- clean ruthenium (0001) surface, reaction [C5H14NSi]* + CoCp(CO)2 → C5H5* + [C5H14NSi]Co(CO)2* (CoCp(CO)2 = dicarbonyl(cyclopentadienyl)cobalt) at a full inhibitor layer of (dimethylamino)trimethylsilane (bound by SiMe3(NMe2) → SiC5H14N* + ½ H2; 1.9 per nm²), 1.57 nm² cell: r2SCAN+rVV10 (remark: not checked against measurements) reaction energy before product desorption, relative to the separated reactants 0.10 eV